## manganese substituted on a Ti site at the CSL interface between C54-type TiSi$_{2}$(001) and bilayer graphene, most stable site, one solute atom per 0.59 nm², matched at 1:4 surface cells, rotated by 0.1°, graphene strained by -2.8% and -3.4%, with a the shortest axis and c the longest
r2SCAN+rVV10 results
remark: an idealized interface, with no sites tried inside the graphene
shortest Mn–Si interatomic distance involving the solute: 2.36 Å
shortest Mn–Ti interatomic distance involving the solute: 3.03 Å
Bader partial charge of the Mn impurity atom: 0.29 e
μ$_{Hirshfeld}$(Mn solute): 2.58 Bohr magnetons
Voronoi volume V$_{V}$ of solute Mn: 15.2 Å³

## R3m phase of InGaZnO$_{4}$ with germanium impurities occupying 4% of the zinc lattice sites (4.9×10²⁰ per cm³), gallium and zinc occupying different crystal layers, neutral dopant superlattice, r2SCAN cell parameters of the undoped host, SOC excluded
DFT-r2SCAN results
remark: the same calculation in HSE06 missed its lab check
calculated ΔE$_{g}$ (undoped host, same electron density, jellium background): -0.002 eV
optical bandgap increase of the undoped host with as many excess electrons in a homogeneous neutralizing background: 1.145 eV
Drude effective mass of the pure host with as many conduction electrons on a homogeneous positive background: 0.413 m_e
bare plasma energy of the jellium-doped host at the same electron density: 1.81 eV

## platinum cobalt oxide (PtCoO$_{2}$) (R$\bar{3}$m), (0001) cleavage, delafossite, cleaved across a 2.00 Å interlayer gap, exposing O on one face and Pt on the opposite face
DFT-r2SCAN results
remark: r2SCAN probably overstates the clean faces' magnetism
largest local moment μ$_{max}$ for a cleavage gap opened by 0.8 Å without relaxation: 0.28 Bohr magnetons
largest local moment μ$_{max}$ for a cleavage gap opened by 1.05 Å without relaxation: 0.37 Bohr magnetons
largest local moment μ$_{max}$ for a cleavage gap opened by 1.4 Å without relaxation: 0.56 Bohr magnetons
largest local moment μ$_{max}$ for a cleavage gap opened by 1.9 Å without relaxation: 0.69 Bohr magnetons
largest local moment μ$_{max}$ for a cleavage gap opened by 2.6 Å without relaxation: 0.72 Bohr magnetons
largest local moment μ$_{max}$ for a cleavage gap opened by 3.6 Å without relaxation: 0.74 Bohr magnetons

## hafnium oxide (HfO$_{2}$), O recoil, monoclinic baddeleyite, a < b < c, β = 99°, bonded to 3 Hf, 192-atom supercell at 0 K, recoil along [0.56 1 0.7], 55° from pointing at a bonded neighbour, impact parameter 0.8 Å to the O atom 2.7 Å ahead
r2SCAN molecular dynamics results
maximum displacement of the primary knock-on atom after a recoil of 11.9 eV: 1.71 Å
maximum displacement of the primary knock-on atom after a recoil of 14.3 eV: 1.98 Å
maximum displacement of the primary knock-on atom after a recoil of 17.2 eV: 2.51 Å
maximum displacement of the primary knock-on atom after a recoil of 20.6 eV: 3.10 Å
maximum displacement of the primary knock-on atom after a recoil of 24.8 eV: 3.43 Å
maximum displacement of the primary knock-on atom after a recoil of 29.7 eV: 3.70 Å

## fluorine-terminated m-HfO$_{2}$($\bar{1}$11) with a F surface density of 18.3 nm⁻², reaction Hf(hfac)4* → Hf vacancy + Hf(hfac)4(g) at a top Hf atom (originally bonded to 6 F; already out on the surface, 6.3 Å from its lattice site), for a reconstructed variant of the surface, lateral cell area 1.31 nm²
ωB97M-V//r2SCAN+rVV10 results
remark: not checked against measurements; crowded by its periodic images; the surface has many rebuilt forms, and lower ones may exist; the surface is metastable, as it has a lower form
E$_{des}$ of the etch product: 2.77 eV

## diamond (carbon), substitutional magnesium adjacent to substitutional nitrogen (Mg$_{\mathrm{C}}$–N$_{\mathrm{C}}$), charge -1, atom: N with 3 C at 1.48 Å and 1 Mg at 1.81 Å, part of the defect
r2SCAN ΔSCF results
remark: such values missed their lab check; one k-point can split like atoms by about 0.3 eV
N 1s core-level binding energy shift relative to substitutional N on the C site in charge state +1: -3.75 eV
initial-state term of ΔE$_{B}$(N 1s) (reference: N on the C site, defect charge +1): -4.42 eV
final-state component of the N 1s CLS (vs. N_C with q = +1): 0.67 eV

## 8-formula-unit BaTiO$_{3}$ perovskite supercell with 3 Y substituted for Ba and 3 Al for Ti, SG P1, 1 SQS cell, unstressed
r2SCAN+rVV10 results
remark: not checked against measurements
ECoN(Y): 8.5
largest yttrium shift from the ideal position: 0.38 Å
mean bond distance around Ti: 1.952 Å
shortest Ti bond length: 1.851 Å
ECoN(Ti): 5.7
largest titanium shift from the ideal position: 0.16 Å

## amorphous Ga-Zn oxide (Ga:Zn = 5:1), Ga atom (neighbours O at 1.79, 1.84, 1.86 and 1.90 Å; nearest metal Ga at 3.00 Å; 4.54 Å from the defect) at an O vacancy holding one H (charge 0; as H on metal; the missing O was bonded to 2 Ga and 1 Zn; nearest metals Ga at 1.6 Å, Ga at 1.9 Å, Zn at 2.3 Å, Ga at 3.0 Å and Ga at 3.3 Å)
LAK on r2SCAN geometries results
remark: a learned potential made the glass; this form is never the stable one in HSE06
atomic s spin population ρ$_{s}$ in the PAW sphere: 0.004 electrons
p spin population ρ$_{p}$ inside the atom's PAW sphere: 0.004 electrons
d component of the site-projected spin magnetisation (PAW sphere): 0.000 electrons

## hydroxylated monoclinic ZrO$_{2}$($\bar{1}$11) surface (4.5 bridging OH/nm²), intact adsorbed EtCOOH, 0.75 nm⁻² coverage
r2SCAN on r2SCAN+rVV10 geometries results
remark: at best metastable, as a reacted form is lower; a bond of the surface opens
adsorbate-induced vacuum level shift relative to the adsorbate-free surface: -0.16 eV

## (111) surface of rhodium carrying 1.0 F per nm² on the terrace, etch step *RhF3 + *F → RhF4(g) (the Rh is an adatom, and takes F from the terrace), surface unit cell of 0.99 nm²
RPBE//r2SCAN+rVV10 results
remark: not checked against measurements; its electronic state is in doubt; r2SCAN+rVV10's magnetism here may be an artefact; the open-shell product is less sure
desorption energy (E$_{des}$) of the gas-phase product: 2.25 eV
desorption energy of the gas-phase product from its most stable adsorbed configuration found: 2.42 eV

## hydroxylated β-Ga$_{2}$O$_{3}$(010) surface with 5.8 terminal and 5.8 bridging OH groups per nm², C atom (in C4H10GaO3; bonded to 2 H, C and Ga; C-C 1.54 Å, C-Ga 1.97 Å) of the adsorbed product of the step O-GaEt2* + O3 → O-GaEt(CH2CH2-OOOH)* (earlier: GaEt3 binds at O-H and loses Et as C2H6), 0.73 nm⁻² coverage
PBEsol ΔSCF on r2SCAN+rVV10 geometries results
remark: not checked against measurements; the product may have lower forms
CLS of C 1s relative to C bonded to 2 H, C and Ga in triethylgallium vapour: -1.02 eV

## bare Si(100), with buckled dimers (p(2×2)), band of the antisymmetric Si-C stretch of CH3 bonded to Si (mixed with the rock of CH3 bonded to Si; the lower in wavenumber of 2 such; one mode per cell) at the reacting site after the step SiMe3Cl → SiMe3* + Cl*, 1.2 nm² cell
DFT-PBEsol results
remark: not checked against measurements; the product may have lower forms; rough, from few k-points
infrared band strength per cell, summed over the two in-plane axes: 15 km/mol

## α-Al2O3 (R-3c), La on Al's site next to Zr on Al's site, charge 0, spin 1/2, about C3 symmetry, nucleus: O with 3 Al at 1.81 to 1.94 Å and 1 La at 2.15 Å, 4.06 Å from the atom with the most spin, mean of 3 alike
DFT-HSE06 results
a$_{iso}$(¹⁷O): -2.22 MHz
¹⁷O anisotropic hfi parameter (A∥ − a)/2: -0.59 MHz
¹⁷O NQCC: 3.82 MHz
EFG asymmetry (V$_{xx}$ − V$_{yy}$)/V$_{zz}$: 0.64
spin-up minus spin-down electron count in the atom's Voronoi cell: 0.004 electrons
p contribution to the site's PAW-sphere spin magnetisation: 0.001 electrons

## gas-phase reaction Ru(C2H5)Cp(CO)2 + Si(OH)2(OSiH3)2 → Ru(OSi(OH)(OSiH3)2)Cp(CO)2 + C2H6, second reactant: a molecular model of a geminal silanol; surface modeled: silica
r2SCAN-D4//ωB97X-D3(BJ) results
remark: not checked against measurements; DFT didn't confirm the whole path
singlet TS enthalpy at 298 K with respect to the isolated reactants (step 1 of 2): 118.1 kJ/mol

## tantalum disilicide (TaSi$_{2}$) (P6$_{2}$22), potassium atom occupying a tantalum lattice site (K$_{\mathrm{Ta}}$), element-rich limits at μ$_{i}$ = μ$_{i}$(pure element) or where a vacancy formation energy reaches zero, other compounds neglected
PBEsol on r2SCAN geometries results
remark: not checked against measurements
dissolution energy of K from bulk K (Ta-rich): 6.59 eV
dissolution energy of K from bulk K (Si-rich): 4.85 eV

## a-GeSe$_{2}$, one NH3 molecule, at one cell's bottleneck, in a ring of 10 Ge and 10 Se atoms, centred 2.37 Å from the nearest atom of the undisturbed glass, closest contact N to Se 2.65 Å
r2SCAN+rVV10 results
remark: not checked against measurements; a learned potential made the glass; the top is approximate, as no saddle converged
bottleneck energy of the easiest permeation path through the glass, relative to the permeant in vacuum: 0.01 eV
diffusion activation energy E$_{D}$ (maximum along the most favourable pathway through the glass, measured from the most stable site): 0.56 eV
ZPE correction to the activation energy of permeation: 0.07 eV

## amorphous In-Ga oxide (In:Ga = 1:2), Ga atom (bonded to 4 O; 3.50 Å from the defect) (the higher in coupling of 2 such) at an O vacancy holding two H (charge +2; as one H on metal and a hydroxyl; the missing O was bonded to 2 In and 1 Ga; nearest metals Ga at 1.9 Å, In at 2.7 Å, Ga at 3.0 Å, Ga at 3.2 Å and In at 3.4 Å)
DFT-r2SCAN results
remark: such values missed their lab check; a learned potential made the glass
⁷¹Ga quadrupolar coupling constant C_Q: 17.9 MHz
electric-field-gradient (EFG) asymmetry η: 0.89

## w-aluminum nitride, nitrogen self-interstitial adjacent to the nitrogen self-interstitial (N$_{\mathrm{i}}$–N$_{\mathrm{i}}$), charge -1, spin 1/2, about C1 symmetry, nucleus: Al with 5 N at 1.90 to 2.00 Å, 1.91 Å from the atom with the most spin
PBEsol on HSE06 geometries results
spin-up minus spin-down electron count in the atom's Voronoi cell: 0.009 electrons

## β-Si3N4(10-10) with 4.5 NH2 and 4.5 NH per nm², band of the Si-N stretch of NH2 bonded to Si (2 modes per cell) at the reacting site after the step N-H* + Hf(NMe2)4 → N-Hf(NMe2)3* + HNMe2, 1.3 nm² cell
rev-vdW-DF2 results
remark: not checked against measurements; the product may have lower forms
IR intensity per cell with the field normal to the surface: 28 km/mol

## wurtzite ZnO (P63mc), S on O's site, charge +1, spin 1/2, about C1 symmetry, nucleus: Zn with 3 O at 1.93 to 1.94 Å and 1 S at 2.28 Å, 2.28 Å from the atom with the most spin, the lower in isotropic coupling's size of 2 such
DFT-HSE06 results
remark: this charge is never the stable one; not fully relaxed; probably depends on the cell's size; sensitive to the k-mesh; the isotropic part lacks core polarization
isotropic part of the zinc-67 hyperfine coupling: -24.2 MHz
⁶⁷Zn anisotropic hyperfine constant b (A∥ = a + 2b): 3.95 MHz

## InAl3As4 (P-43m), Pt on Al's site, an ordered alloy
DFT-HSE06 results
zero-phonon line for electron capture in charge state 0: 1.19 eV
relaxation energy for electron capture in charge state 0: 0.17 eV
⟨ħω⟩ (e⁻ capture, initial q = 0): 25 meV
lower bound on the electron–phonon coupling strength (Huang–Rhys S) for electron capture at defect charge 0: 6.9
classical NMP barrier (e⁻ capture, initial charge state 0): 1.48 eV
PL peak position for radiative electron capture by the 0 charge state: 1.01 eV

## GaAs (F-43m), Ge on As's site at the As core of the Lomer edge dislocation, Burgers vector 1/2⟨110⟩, line along ⟨110⟩, glide plane (001), core structure: 5/7 ring, one defect per 16.0 Å of line
DFT-r2SCAN results
remark: this method missed its lab check in Si; includes the potential of a charged line, which depends on the cell; the crystal between the cell's cores is strongly sheared
E$_{b}$ to the dislocation (E$_{b}$ > 0 attractive), E$_{F}$ − E$_{VBM}$ = 0.24 eV: 0.74 eV
E$_{b}$ to the dislocation (E$_{b}$ > 0 attractive), E$_{F}$ − E$_{VBM}$ = 0.37 eV: 0.74 eV

## 2H-MoTe$_{2}$ (P63/mmc) doped on the Te site to Br/(Br + Te) = 6.25% (1.6×10²¹ cm⁻³), bulk layered crystal, periodic neutral dopants, undoped r2SCAN+rVV10 lattice, site symmetry m, no SOC
HSE06 on r2SCAN+rVV10 geometries results
remark: not checked against measurements; another form is close in energy, and other methods may prefer it; the conduction band edge is ill-defined
doping-induced shift ΔE of the lowest sublevel of the split CB edge for minority-spin electrons: -0.009 eV
spectral weight carried by the lowest level split from the bottom of the conduction band, for minority spin: 34 %
doping-induced energy shift of the second-lowest CBM sublevel, minority spin: 0.131 eV
minority-spin spectral weight carried by the second-lowest level arising from the splitting of the conduction band minimum (CBM): 47 %

## gaseous SbCl2(NEt2), name: dichloro(diethylamido)antimony
G0W0@ωB97X-D3(BJ)//ωB97X-D3(BJ) results
remark: not checked against measurements
negative of the energy of occupied level 14 relative to vacuum, counted from the highest, degenerate levels grouped: 16.2 eV
negative of the energy of occupied level 15 relative to vacuum, counted from the highest, degenerate levels grouped: 16.4 eV
negative of the energy of occupied level 16 relative to vacuum, counted from the highest, degenerate levels grouped: 18.1 eV
negative of the energy of occupied level 17 relative to vacuum, counted from the highest, degenerate levels grouped: 19.5 eV
negative of the energy of occupied level 18 relative to vacuum, counted from the highest, degenerate levels grouped: 21.2 eV
negative of the energy of occupied level 19 relative to vacuum, counted from the highest, degenerate levels grouped: 23.3 eV

## Ga DB (As_2O back-bonded) near Al$_{2}$O$_{3}$/GaAs(001) with Ga termination, 0.8 Å into the GaAs from interface 1, the upper cation-terminated (001) face of GaAs against Al2O3, total charge 0, reaction: among the atoms of Ga-H + H′2, a step that breaks Al-H and H-H and forms Ga-H and H-H
RPBE results
remark: one path at one site in one model; a more direct path may be much lower; a doubtful saddle; no saddle lies above both ends; not checked against measurements
saddle-point energy measured from the neutral passivated site and a gas-phase H$_{2}$ molecule at infinite separation: 2.00 eV

## a-InGaO (In:Ga = 1:5), Ga atom (bonded to 4 O; 2.79 Å from the defect) at interstitial H (charge +1; as a hydroxyl; nearest metals Ga at 2.2 Å, Ga at 2.5 Å, In at 2.6 Å, Ga at 2.8 Å and Ga at 3.0 Å)
HSE06 on r2SCAN geometries results
remark: such values missed their lab check; a learned potential made the glass; the sign means little, as η is near 1
⁷¹Ga quadrupolar coupling constant C_Q: 13.3 MHz

## amorphous In-Zn oxide (In:Zn = 2:1), O atom (bonded to 3 In; 3.15 Å from the defect) at an O vacancy (charge +2; the missing O was bonded to 3 In; nearest metals In at 2.0 Å, In at 2.5 Å, In at 3.4 Å, In at 3.5 Å and In at 3.7 Å)
DFT-r2SCAN results
remark: such values missed their lab check; a learned potential made the glass
¹⁷O quadrupolar coupling constant C_Q: 5.33 MHz
electric-field-gradient (EFG) asymmetry η: 0.57

## clean (100) surface of germanium with buckled dimers in a p(2×2) arrangement, one impact of a neutral 15 eV Ar atom, normally incident on a substrate at 0 K, aimed 0.1 Å off the outermost germanium atom, along a line 0.10 Å from top-layer germanium and 1.87 Å from germanium 1.6 Å beneath the top, when the projectile experiences its largest force
r2SCAN+rVV10 on r2SCAN geometries results
remark: not checked against measurements; one trajectory, not a mean
E$_{pot}$ relative to the resting slab plus the isolated projectile: 9.30 eV

## monolayer TiOCl$_{2}$ in the NbOI$_{2}$ structure, uniform P reversal with clamped lattice, s the all-atom path length
r2SCAN+rVV10 results
remark: not checked against measurements
metal polar displacement along the M–O chain axis at s = 0.08 Å: 0.18 Å
metal polar displacement along the M–O chain axis at s = 0.15 Å: 0.15 Å
metal polar displacement along the M–O chain axis at s = 0.23 Å: 0.10 Å
metal polar displacement along the M–O chain axis at s = 0.34 Å: 0.02 Å
metal polar displacement along the M–O chain axis at s = 0.46 Å: 0.00 Å

## MoS$_{2}$ (2H polytype, P63/mmc) containing 3.7×10²⁰ Br atoms per cm³ on 1% of its S lattice sites, bulk layered crystal, periodic neutral dopants, undoped r2SCAN+rVV10 lattice, site symmetry m, no SOC
LAK on r2SCAN+rVV10 geometries results
remark: not checked against measurements; another form is close in energy, and other methods may prefer it
energy change from undoped to doped crystal for the lowest majority-spin sublevel of the conduction band minimum: -0.453 eV
spectral weight of the lowest sublevel of the split conduction band edge (majority spin): 7 %
shift of the second-lowest majority-spin component of the split CBM relative to the undoped CBM: -0.054 eV
share of spectral weight in the second-lowest sublevel of the split CBM, majority spin: 29 %
doping-induced shift of the third-lowest level into which the conduction band edge splits, majority spin: 0.003 eV
majority-spin spectral weight of the third-lowest level of the split bottom of the conduction band: 54 %

## H$_{3}$O⁺-assisted Si–C bond cleavage by HF in the low-k organosilicate cluster model Si(OSiH$_{3}$)(OH)$_{2}$-CH$_{3}$ in aqueous solution, 3 more waters included explicitly, 1 mol dm⁻³ etchant with its components already associated, proceeds associatively
ωB97M-V/SMD//B3LYP-D4 results
remark: this method missed its lab check
complexation free energy at 25 °C (reactant complex minus separated reactants): 25.4 kJ/mol
ΔG‡(TS1) vs. separated reactants (Si–F formation + H transfer, 25 °C): 47.7 kJ/mol
free energy of the adduct intermediate relative to the isolated reactants at 25 °C: 22.4 kJ/mol
ΔG(TS2) vs. separated reactants (Si–C scission, 2 H transfers, 25 °C): 157.8 kJ/mol
G(product complex) − G(separated reactants) at 25 °C: -84.4 kJ/mol

## titanium monosilicide (TiSi) (Pnma), vacancy-mediated beryllium diffusion, replacing silicon, paired with a silicon vacancy, axes b < c < a, rich limits from the pure elements or spontaneous vacancy formation, competing compounds not considered
RPBE on r2SCAN geometries results
remark: the same calculation in r2SCAN missed its lab check; diffusion in real samples may be far faster
activation energy of diffusion with equilibrium vacancies, Ti-rich: 3.71 eV
activation energy of diffusion with equilibrium vacancies, Si-rich: 5.19 eV